According to MACE-MPA-0+D3(BJ) (machine-learned potential), Hf₂SnSiO₈ [I4̄m2] (remark: doubtful: the cell and its end members may not have kept one structure) has a mixing enthalpy with respect to I41/amd HfSiO₄ and I41/amd HfSnO₄ of 25.33 meV/atom.